Relaxed structures from a DFT study of atomic N adsorbed on Mo(110) precovered with 1.1 PhMe per nm²

They can include metastable forms and reference structures, such as a clean host or a free molecule. Learned potentials proposed many of the starting structures, and made any amorphous part.

A slab (C14H16Mo100N), relaxed in rev-vdW-DF2 with the first 50 atoms held:
131
Lattice="13.6343 0 0 -4.5448 12.8545 0 0 0 25" pbc="T T F"
Mo 0 0 6
Mo 2.727 0 6
Mo 5.454 0 6
Mo 8.181 0 6
Mo 10.907 0 6
Mo -0.909 2.571 6
Mo 1.818 2.571 6
Mo 4.545 2.571 6
Mo 7.272 2.571 6
Mo 9.998 2.571 6
Mo -1.818 5.142 6
Mo 0.909 5.142 6
Mo 3.636 5.142 6
Mo 6.363 5.142 6
Mo 9.089 5.142 6
Mo -2.727 7.713 6
Mo 0 7.713 6
Mo 2.727 7.713 6
Mo 5.454 7.713 6
Mo 8.181 7.713 6
Mo -3.636 10.284 6
Mo -0.909 10.284 6
Mo 1.818 10.284 6
Mo 4.545 10.284 6
Mo 7.272 10.284 6
Mo 0.909 1.286 8.226
Mo 3.636 1.286 8.226
Mo 6.363 1.286 8.226
Mo 9.089 1.286 8.226
Mo 11.816 1.286 8.226
Mo 0 3.856 8.226
Mo 2.727 3.856 8.226
Mo 5.454 3.856 8.226
Mo 8.181 3.856 8.226
Mo 10.907 3.856 8.226
Mo -0.909 6.427 8.226
Mo 1.818 6.427 8.226
Mo 4.545 6.427 8.226
Mo 7.272 6.427 8.226
Mo 9.999 6.427 8.226
Mo -1.818 8.998 8.226
Mo 0.909 8.998 8.226
Mo 3.636 8.998 8.226
Mo 6.363 8.998 8.226
Mo 9.089 8.998 8.226
Mo -2.727 11.569 8.226
Mo 0 11.569 8.226
Mo 2.727 11.569 8.226
Mo 5.454 11.569 8.226
Mo 8.181 11.569 8.226
Mo 7.271 2.59 10.441
Mo 12.714 2.568 10.442
Mo -1.809 5.126 10.446
Mo 0.902 5.149 10.442
Mo 6.349 5.142 10.444
Mo 2.728 7.724 10.441
Mo 8.172 7.717 10.435
Mo -0.929 10.278 10.439
Mo 9.993 10.293 10.435
Mo 5.448 0.001 10.467
Mo 8.174 0.005 10.467
Mo 10.902 0.003 10.457
Mo 13.625 0.004 10.463
Mo 1.806 2.581 10.468
Mo 4.555 2.574 10.46
Mo 9.991 2.578 10.462
Mo 3.619 5.157 10.477
Mo 9.077 5.15 10.458
Mo -2.721 7.705 10.469
Mo 0.017 7.715 10.458
Mo 5.458 7.695 10.454
Mo 1.801 10.284 10.474
Mo 4.564 10.269 10.464
Mo 7.287 10.282 10.454
Mo -1.82 12.849 10.466
Mo 0.886 1.279 12.593
Mo 3.54 1.346 12.61
Mo 9.08 1.285 12.577
Mo 11.817 1.29 12.587
Mo 2.759 3.818 12.615
Mo 8.152 3.838 12.587
Mo 5.451 3.856 12.589
Mo 10.871 3.861 12.583
Mo 4.524 6.444 12.583
Mo 10.01 6.402 12.577
Mo 0.89 9.015 12.569
Mo 3.629 8.995 12.576
Mo -1.827 9.055 12.565
Mo 2.795 11.525 12.649
Mo -2.736 11.578 12.585
Mo 5.449 11.588 12.6
Mo 8.159 11.583 12.59
Mo 6.335 1.264 12.678
Mo -0.02 3.878 12.683
Mo 1.801 6.409 12.708
Mo -0.946 6.466 12.733
Mo 7.268 6.452 12.683
Mo 9.075 9.009 12.666
Mo 0.009 11.615 12.682
Mo 6.339 9.015 12.752
N 1.368 12.529 13.76
C 1.536 4.638 14.588
C 8.89 7.252 14.619
C 0.541 6.884 14.828
C 7.894 9.514 14.819
C 0.245 4.013 14.874
H 2.413 4.001 14.858
C -0.91 4.852 14.875
C 1.737 6.07 14.878
C -0.789 6.299 14.918
C 7.589 6.642 14.867
H 9.762 6.612 14.875
C 6.439 7.503 14.852
C 9.065 8.681 14.853
C 6.541 8.96 14.934
H 11.772 4.42 15.205
H 5.495 7.079 15.206
H 0.635 7.918 15.184
H 8.008 10.553 15.157
H 0.201 3.016 15.317
H 7.523 5.661 15.343
H 9.982 9.059 15.31
H -1.574 6.876 15.414
H 3.769 5.894 15.585
H 4.51 9.376 15.585
H 5.577 10.792 15.584
H 3.076 7.54 15.735
C 2.853 6.465 15.812
C 5.541 9.708 15.787
H 2.575 6.247 16.861
H 5.752 9.553 16.863

A slab (C14H16Mo100N), relaxed in rev-vdW-DF2 with the first 50 atoms held:
131
Lattice="13.6343 0 0 -4.5448 12.8545 0 0 0 25" pbc="T T F"
Mo 0 0 6
Mo 2.727 0 6
Mo 5.454 0 6
Mo 8.181 0 6
Mo 10.907 0 6
Mo -0.909 2.571 6
Mo 1.818 2.571 6
Mo 4.545 2.571 6
Mo 7.272 2.571 6
Mo 9.998 2.571 6
Mo -1.818 5.142 6
Mo 0.909 5.142 6
Mo 3.636 5.142 6
Mo 6.363 5.142 6
Mo 9.089 5.142 6
Mo -2.727 7.713 6
Mo 0 7.713 6
Mo 2.727 7.713 6
Mo 5.454 7.713 6
Mo 8.181 7.713 6
Mo -3.636 10.284 6
Mo -0.909 10.284 6
Mo 1.818 10.284 6
Mo 4.545 10.284 6
Mo 7.272 10.284 6
Mo 0.909 1.286 8.226
Mo 3.636 1.286 8.226
Mo 6.363 1.286 8.226
Mo 9.089 1.286 8.226
Mo 11.816 1.286 8.226
Mo 0 3.856 8.226
Mo 2.727 3.856 8.226
Mo 5.454 3.856 8.226
Mo 8.181 3.856 8.226
Mo 10.907 3.856 8.226
Mo -0.909 6.427 8.226
Mo 1.818 6.427 8.226
Mo 4.545 6.427 8.226
Mo 7.272 6.427 8.226
Mo 9.999 6.427 8.226
Mo -1.818 8.998 8.226
Mo 0.909 8.998 8.226
Mo 3.636 8.998 8.226
Mo 6.363 8.998 8.226
Mo 9.089 8.998 8.226
Mo -2.727 11.569 8.226
Mo 0 11.569 8.226
Mo 2.727 11.569 8.226
Mo 5.454 11.569 8.226
Mo 8.181 11.569 8.226
Mo 5.45 0.004 10.436
Mo -0.902 2.571 10.447
Mo 4.564 2.568 10.449
Mo 7.278 2.581 10.446
Mo 0.891 5.144 10.443
Mo 9.084 5.128 10.444
Mo 11.797 5.14 10.449
Mo -2.724 7.71 10.435
Mo -0.911 10.284 10.428
Mo 4.559 10.283 10.425
Mo 7.269 10.286 10.448
Mo 8.176 0.004 10.469
Mo 13.63 0.005 10.454
Mo 1.843 2.557 10.463
Mo 10.007 2.562 10.471
Mo 3.624 5.139 10.463
Mo 6.359 5.146 10.464
Mo -0.005 7.724 10.466
Mo 2.727 7.711 10.463
Mo 5.452 7.72 10.469
Mo 8.191 7.71 10.464
Mo -3.627 10.285 10.477
Mo 1.817 10.288 10.477
Mo -1.811 12.832 10.457
Mo 6.365 12.853 10.453
Mo 0.877 1.301 12.586
Mo 9.121 1.279 12.585
Mo 11.821 1.278 12.616
Mo 0.031 3.848 12.582
Mo 10.936 3.837 12.584
Mo 2.717 3.872 12.591
Mo 5.436 3.854 12.598
Mo 8.186 3.852 12.569
Mo 4.638 6.363 12.617
Mo 7.269 6.418 12.597
Mo 0.864 9.022 12.605
Mo 6.366 8.988 12.606
Mo 9.034 9.038 12.611
Mo 2.79 11.541 12.577
Mo -2.76 11.606 12.582
Mo 5.462 11.555 12.597
Mo 8.166 11.57 12.607
Mo 3.615 1.302 12.744
Mo 6.354 1.285 12.683
Mo -0.893 6.383 12.715
Mo 1.872 6.441 12.66
Mo 10.002 6.433 12.677
Mo -1.829 8.974 12.66
Mo 3.635 8.976 12.686
Mo 0 11.593 12.667
N 2.298 8.028 13.759
C 10.215 8.161 14.614
C 1.581 12.38 14.618
C 5.101 1.772 14.815
C 11.237 5.912 14.788
C -0.961 7.937 14.826
C -2.119 8.784 14.848
C 0.284 11.751 14.849
C -0.879 12.598 14.813
C 6.283 0.954 14.861
C 3.751 1.204 14.917
C -1.047 6.479 14.903
C 10.056 6.732 14.855
H 9.334 8.787 14.885
H 2.465 11.757 14.879
H 11.139 4.87 15.128
H 5.198 2.81 15.165
H -0.009 8.365 15.163
H -1.83 12.166 15.157
H 7.189 1.332 15.338
H 9.154 6.353 15.339
H -2.066 9.762 15.332
H 0.233 10.778 15.343
H -0.046 4.666 15.55
H 1.715 1.552 15.584
H 2.737 3.006 15.575
H 0.976 6.123 15.612
C 2.736 1.922 15.778
C -0.046 5.747 15.771
H -0.298 5.876 16.841
H 2.959 1.772 16.852

A slab (C14H16Mo100N), relaxed in rev-vdW-DF2 with the first 50 atoms held:
131
Lattice="13.6343 0 0 -4.5448 12.8545 0 0 0 25" pbc="T T F"
Mo 0 0 6
Mo 2.727 0 6
Mo 5.454 0 6
Mo 8.181 0 6
Mo 10.907 0 6
Mo -0.909 2.571 6
Mo 1.818 2.571 6
Mo 4.545 2.571 6
Mo 7.272 2.571 6
Mo 9.998 2.571 6
Mo -1.818 5.142 6
Mo 0.909 5.142 6
Mo 3.636 5.142 6
Mo 6.363 5.142 6
Mo 9.089 5.142 6
Mo -2.727 7.713 6
Mo 0 7.713 6
Mo 2.727 7.713 6
Mo 5.454 7.713 6
Mo 8.181 7.713 6
Mo -3.636 10.284 6
Mo -0.909 10.284 6
Mo 1.818 10.284 6
Mo 4.545 10.284 6
Mo 7.272 10.284 6
Mo 0.909 1.286 8.226
Mo 3.636 1.286 8.226
Mo 6.363 1.286 8.226
Mo 9.089 1.286 8.226
Mo 11.816 1.286 8.226
Mo 0 3.856 8.226
Mo 2.727 3.856 8.226
Mo 5.454 3.856 8.226
Mo 8.181 3.856 8.226
Mo 10.907 3.856 8.226
Mo -0.909 6.427 8.226
Mo 1.818 6.427 8.226
Mo 4.545 6.427 8.226
Mo 7.272 6.427 8.226
Mo 9.999 6.427 8.226
Mo -1.818 8.998 8.226
Mo 0.909 8.998 8.226
Mo 3.636 8.998 8.226
Mo 6.363 8.998 8.226
Mo 9.089 8.998 8.226
Mo -2.727 11.569 8.226
Mo 0 11.569 8.226
Mo 2.727 11.569 8.226
Mo 5.454 11.569 8.226
Mo 8.181 11.569 8.226
Mo 5.459 -0.001 10.437
Mo 7.276 2.582 10.443
Mo 0.924 5.14 10.427
Mo 9.078 5.138 10.44
Mo 2.736 7.709 10.45
Mo 5.455 7.719 10.448
Mo 10.9 7.711 10.436
Mo -0.907 10.284 10.432
Mo 6.364 12.838 10.432
Mo 8.178 0.022 10.456
Mo 13.622 0 10.464
Mo -0.91 2.571 10.465
Mo 1.812 2.58 10.459
Mo 4.552 2.565 10.466
Mo 10.002 2.561 10.479
Mo -1.819 5.149 10.48
Mo 3.637 5.139 10.456
Mo 6.354 5.147 10.467
Mo -0.001 7.718 10.476
Mo 8.187 7.696 10.451
Mo -3.612 10.284 10.454
Mo 1.799 10.28 10.456
Mo 4.528 10.299 10.459
Mo 7.295 10.268 10.464
Mo -1.812 12.846 10.473
Mo 0.995 1.228 12.609
Mo 3.598 1.308 12.616
Mo 9.103 1.266 12.565
Mo 2.734 3.856 12.605
Mo 5.449 3.869 12.59
Mo 8.157 3.868 12.577
Mo 10.817 3.891 12.63
Mo -0.835 6.407 12.583
Mo 1.831 6.401 12.597
Mo 4.538 6.426 12.611
Mo 7.252 6.452 12.585
Mo 0.965 8.976 12.578
Mo 3.664 8.971 12.588
Mo 6.342 9 12.586
Mo -2.759 11.572 12.595
Mo 5.492 11.572 12.578
Mo 8.159 11.587 12.594
Mo 6.355 1.272 12.681
Mo 11.848 1.311 12.687
Mo -0.016 3.831 12.679
Mo 9.996 6.455 12.689
Mo -1.831 8.998 12.659
Mo 9.064 9.014 12.747
Mo 0.031 11.567 12.66
Mo 2.768 11.552 12.736
N 12.25 2.915 13.756
C 4.78 0.447 14.623
C -2.014 7.292 14.611
C 7.241 0.245 14.828
C -1.866 8.726 14.834
C -3.063 9.53 14.773
C 1.278 11.061 14.799
C 0.086 11.865 14.844
H 3.893 1.061 14.899
C 6.072 1.077 14.867
H -1.121 6.68 14.873
C 10.334 6.653 14.87
C 9.162 7.483 14.853
C 9.229 8.945 14.919
C 2.622 11.639 14.914
H 1.198 10.017 15.136
H -2.983 10.575 15.111
H 8.186 0.689 15.17
H 8.225 7.038 15.212
H 6.121 2.062 15.334
H 10.298 5.673 15.35
H -0.975 9.109 15.337
H -0.809 11.487 15.342
H 7.203 9.283 15.614
H 3.644 9.839 15.569
H 8.208 10.748 15.572
H 4.659 11.297 15.582
C 8.222 9.666 15.787
C 3.639 10.922 15.774
H 3.415 11.071 16.847
H 8.463 9.53 16.859

A slab (C14H16Mo100N), relaxed in rev-vdW-DF2 with the first 50 atoms held:
131
Lattice="13.6343 0 0 -4.5448 12.8545 0 0 0 25" pbc="T T F"
Mo 0 0 6
Mo 2.727 0 6
Mo 5.454 0 6
Mo 8.181 0 6
Mo 10.907 0 6
Mo -0.909 2.571 6
Mo 1.818 2.571 6
Mo 4.545 2.571 6
Mo 7.272 2.571 6
Mo 9.998 2.571 6
Mo -1.818 5.142 6
Mo 0.909 5.142 6
Mo 3.636 5.142 6
Mo 6.363 5.142 6
Mo 9.089 5.142 6
Mo -2.727 7.713 6
Mo 0 7.713 6
Mo 2.727 7.713 6
Mo 5.454 7.713 6
Mo 8.181 7.713 6
Mo -3.636 10.284 6
Mo -0.909 10.284 6
Mo 1.818 10.284 6
Mo 4.545 10.284 6
Mo 7.272 10.284 6
Mo 0.909 1.286 8.226
Mo 3.636 1.286 8.226
Mo 6.363 1.286 8.226
Mo 9.089 1.286 8.226
Mo 11.816 1.286 8.226
Mo 0 3.856 8.226
Mo 2.727 3.856 8.226
Mo 5.454 3.856 8.226
Mo 8.181 3.856 8.226
Mo 10.907 3.856 8.226
Mo -0.909 6.427 8.226
Mo 1.818 6.427 8.226
Mo 4.545 6.427 8.226
Mo 7.272 6.427 8.226
Mo 9.999 6.427 8.226
Mo -1.818 8.998 8.226
Mo 0.909 8.998 8.226
Mo 3.636 8.998 8.226
Mo 6.363 8.998 8.226
Mo 9.089 8.998 8.226
Mo -2.727 11.569 8.226
Mo 0 11.569 8.226
Mo 2.727 11.569 8.226
Mo 5.454 11.569 8.226
Mo 8.181 11.569 8.226
Mo 5.453 0.007 10.436
Mo -0.893 2.575 10.432
Mo 7.272 2.583 10.44
Mo 3.631 5.139 10.448
Mo 9.081 5.135 10.444
Mo -2.724 7.708 10.438
Mo 2.733 7.705 10.45
Mo -0.908 10.283 10.433
Mo 4.552 10.271 10.427
Mo -0.004 0.012 10.464
Mo 8.174 -0.001 10.48
Mo 10.907 0.001 10.465
Mo 1.841 2.555 10.464
Mo 4.562 2.57 10.451
Mo 10.01 2.572 10.478
Mo 6.355 5.148 10.467
Mo 11.795 5.137 10.457
Mo 0.889 5.153 10.459
Mo -0.003 7.731 10.456
Mo 5.457 7.713 10.457
Mo 8.189 7.708 10.466
Mo -3.626 10.281 10.473
Mo 1.813 10.284 10.476
Mo 7.262 10.286 10.459
Mo -1.81 12.832 10.454
Mo 0.885 1.299 12.594
Mo 9.028 1.36 12.629
Mo 0.01 3.819 12.578
Mo 2.718 3.876 12.587
Mo 5.424 3.867 12.586
Mo 8.163 3.876 12.576
Mo 10.93 3.85 12.565
Mo 1.852 6.41 12.588
Mo 4.544 6.434 12.611
Mo 7.258 6.428 12.59
Mo 0.95 8.954 12.579
Mo 3.666 8.995 12.598
Mo 6.366 8.993 12.606
Mo 9.056 9.026 12.616
Mo 2.772 11.508 12.583
Mo 8.263 11.508 12.609
Mo -2.74 11.598 12.594
Mo 11.803 1.248 12.688
Mo 3.611 1.303 12.748
Mo 6.337 1.281 12.687
Mo -0.878 6.395 12.736
Mo 10.011 6.441 12.683
Mo -1.804 8.973 12.659
Mo -0.003 11.585 12.661
Mo 5.473 11.593 12.678
N 10.429 0.332 13.757
C 10.265 8.204 14.622
C 1.552 12.332 14.607
C 5.096 1.732 14.847
C 11.275 5.952 14.833
C -0.909 7.967 14.797
C -2.065 8.824 14.842
C 0.25 11.714 14.838
C -0.907 12.574 14.786
C 6.269 0.904 14.866
C 3.74 1.179 14.921
C -1.007 6.508 14.915
C 10.101 6.777 14.869
H 9.39 8.836 14.897
H 2.427 11.695 14.868
H 0.048 8.392 15.134
H -1.864 12.149 15.127
H 5.202 2.764 15.204
H 11.171 4.914 15.175
H 7.18 1.265 15.348
H 9.187 6.403 15.335
H -2.005 9.795 15.338
H 0.189 10.746 15.339
H 1.7 1.54 15.57
H 2.744 2.979 15.607
H -0.004 4.702 15.579
H 1.033 6.147 15.564
C 2.724 1.891 15.785
C 0.011 5.788 15.772
H -0.2 5.95 16.846
H 2.931 1.713 16.858
